Computed values

## OH on S's site in free-standing monolayer PdS2 (pentagonal)
r2SCAN+rVV10 results
thermodynamically stable charge state with the Fermi level at mid-gap: 0.00 e

## Zr adsorbed on free-standing single-layer 2H-MoTe2
dielectric-dependent range-separated hybrid r2SCAN results
thermodynamically stable charge state with the Fermi level at mid-gap: 1 e
largest stable q (signed): 2 e
lower end of the range of stable charges: -1 e

## Sb_Se in free-standing monolayer penta-PdSe2
dielectric-dependent range-separated hybrid r2SCAN results
thermodynamically stable charge state with the Fermi level at mid-gap: 0.00 e
largest stable q (signed): 1 e
lower end of the range of stable charges: -1 e

## W-site Nb next to a Se-site C in an unsupported 2H-WSe2 monolayer
r2SCAN+rVV10 results
thermodynamically stable charge state with the Fermi level at mid-gap: -1 e